formula; symmetry; system; functional; remark; result
MgNiSi (magnesium nickel silicide); #62; (110)-oriented surface, 10.1 Å film; PET-OMat-S (machine-learned potential); -; surface energy 1.59 J/m2
(100)-oriented GaAl3BAs5 surface; #44; 3.9 Å film; DFT-HSE06; -; calculated band gap 2.09 eV
(010)-oriented Cu2CdGeS3Se surface; #8; 7.8 Å film; DFT-r2SCAN; -; ionization energy 5.75 eV
(101)-oriented intermetallic Hf5NbFe4 surface; #123; 9.2 Å film; DFT-PBEsol; doubtful; work function 4.02 eV
Fe5AlSi4 (iron aluminum silicide); #123; (101)-oriented surface, 8.1 Å film; DFT-PBEsol; -; work function 4.48 eV
(110)-oriented intermetallic RhPdZnGa surface; #99; 8.6 Å film; DFT-PBEsol; -; work function 4.92 eV
ScInZnSe3 (scandium indium zinc selenide); #63; -; optPBE-vdW; -; calculated band gap 1.26 eV
Ti4InBiN2; P-6m2; (11-20) surface, 6.4 Å film; PET-OMAD-S (machine-learned potential); -; surface energy 1.53 J/m2